Calculated properties

According to r²SCAN+rVV10, sodium gold protactinium telluride (NaAuPaTe3) [P2_1/m] has a total magnetic moment per atom of 0.00 μB/atom.
At the r²SCAN level, CeAm5N6 [C2/m] shows a total magnetic moment per atom of 2.58 μB/atom.
According to r²SCAN, actinium ruthenium oxide (Ac3RuO8) [C2/m] has a total magnetic moment per atom of 0.00 μB/atom.
According to r²SCAN+U, Mn3OF8 [Cc] has a total magnetic moment per atom of 0.92 μB/atom.
At the r²SCAN level, Cr2NiB2 [Immm] shows a total magnetic moment per atom of 0.00 μB/atom.
At the r²SCAN level, neptunium monophosphide [Fm-3m] shows a total magnetic moment per atom of 1.94 μB/atom.
According to r²SCAN+rVV10, KCeSeS [R3m] has a total magnetic moment per atom of 0.25 μB/atom.
At the r²SCAN level, intermetallic La2Zn3Al [Imm2] shows a total magnetic moment per atom of 0.23 μB/atom.
At the r²SCAN level, intermetallic Sc12Ni5Bi [Immm] shows a total magnetic moment per atom of 0.08 μB/atom.
According to r²SCAN, intermetallic V3CrRh6 [P2_1/m] has a total magnetic moment per atom of 0.00 μB/atom.
At the r²SCAN+rVV10 level, TiTa2Se2S4 [P3m1] shows a total magnetic moment per atom of 0.16 μB/atom.
At the r²SCAN level, intermetallic BaSr5Ga4 [C2/m] shows a total magnetic moment per atom of 0.07 μB/atom.